Simulation summary

Within LDA, B20 CrGe (space group P2_13, cubic) is found to have a net magnetization of 0.41 μB per atom. Within MACE-MPA-0 (machine-learned potential), MgZr2N (space group Cmcm, orthorhombic) is found to have a G_VRH of 44.60 GPa, a Young's modulus (Voigt–Reuss–Hill average) of 112.4 GPa, an isotropic Poisson ratio (VRH) of 0.260, a v_L (polycrystal) of 5.142 km s⁻¹, a speed of sound (shear waves, polycrystal) of 2.927 km s⁻¹ and an elastic-constant Debye temperature T_D of 372.3 K. Within r²SCAN, AuAlTi2O6 (space group P4/mmm) is found to have a volume of 11.0 Å³ per atom. Cu5Ni2Al (space group C2/m, monoclinic) (under 10 GPa) was studied in PBEsol, where its DOS near E_F (about ±0.2 eV) equals 0.380 states/eV per atom. PbSr2H8 (space group C2/m, monoclinic) was studied in HSE06 (remark: doubtful: it includes the strain energy of another functional's geometry), where its enthalpy of formation equals 0.01 eV atom⁻¹. K2PbMo2O8 (space group R-3m) (on the lattice of Tl2PbMo2O8) was studied in HSE06, where its calculated E_g equals 4.70 eV. Within HSE06, CsBr3 (space group R-3m, rhombohedral) is found to have a density ρ of 2.579 g/cm^3, a mean nearest-neighbour (NN) spacing of 2.828 Å, a unit-cell parameter a of 5.999 Å, a lattice parameter c of 23.10 Å and a Cs-site bond length averaged over the 6 nearest neighbours of 3.704 Å. PdV4 (space group Fmmm, orthorhombic) (under 8 GPa) was studied in r²SCAN, where its maximum distance from V to its first-shell neighbors equals 3.056 Å and its (V − V_0)/V_0 equals -3.651 %. InTi4SiC2 (space group P-6m2, hexagonal) was studied in r²SCAN, where its second-order elastic constant C33 equals 299.4 GPa, its second-order elastic constant C44 equals 115.5 GPa, its isotropic Poisson ratio (VRH) equals 0.199, its v_L (polycrystal) equals 7.576 km s⁻¹, its speed of sound (shear waves, polycrystal) equals 4.643 km s⁻¹ and its elastic-constant Debye temperature T_D equals 634.1 K. Nb2Se (space group P4/nmm, tetragonal) was studied in GFN1-xTB (tight binding) (remark: doubtful: it relaxed to a cell whose proportions differ from the given one's by over 8%), where its bulk modulus B_0 equals 77 GPa. MgCdGe (space group F-43m) (+0.75% uniaxial strain along [111]) was studied in r²SCAN, where its strain-induced change in total energy equals 0.356 meV atom⁻¹ and its uniaxial tensile stress (negative in compression) equals 0.693 GPa. Within HSE06, MnMoCr2O8 (space group Cm, monoclinic) is found to have a net magnetization of 0.75 μB per atom.